DFT results

DFT (r2SCAN) predicts that the neutral point defect Vac_Ti in Ba₂O₆SnTi (No. 225) (40-atom cell) has a total magnetization of the cell of 4 Bohr magnetons and a largest local magnetic moment (spin contribution) of 0.377 Bohr magnetons.
mBJ predicts that the point defect Na_Mg (site 1 of 2) in CsH₃Mg (No. 166) (8.33% Na) (remark: doubtful) has a total magnetization of the cell of 1 Bohr magnetons.
DFT (r2SCAN) predicts that the point defect Fe_Mg (4-fold site) in majindeite (Mg₂Mo₃O₈) (1 in 4) has a total magnetization of the cell of 4.034 Bohr magnetons.
HSEsol predicts that the neutral point defect Br_Bi in Bi₂BrO₄Pr (No. 123) (32-atom cell) has a total magnetization of the cell of 4 Bohr magnetons and a largest local magnetic moment (spin contribution) of 1.110 Bohr magnetons.
DFT (PBEsol) gives a neutral Hg vacancy in MgCd2HgS4 (Pm) (32-atom cell) (remark: doubtful: the moment doesn't fit the electron count, so bands are partly filled on this k-mesh) a total magnetization of the cell of 0.906 Bohr magnetons and a largest local magnetic moment (spin contribution) of 0.131 Bohr magnetons.
DFT (r2SCAN) predicts that the point defect Mn_Ti (site 1 of 3) in Al₂N₂NbTi₃ (No. 156) (1 in 12) (remark: doubtful) has a total magnetization of the cell of 2.911 Bohr magnetons.
DFT (PBEsol) predicts that the point defect Ag_Ti in pseudobrookite magnesium dititanate (1 in 12) has a total magnetization of the cell of 1 Bohr magnetons and a largest local magnetic moment (spin contribution) of 0.303 Bohr magnetons.
DFT-LDA predicts that the point defect O_F in Cs₂F₆NaTl (No. 225) (16.7% O) has a total magnetization of the cell of 1 Bohr magnetons and a largest local magnetic moment (spin contribution) of 0.832 Bohr magnetons.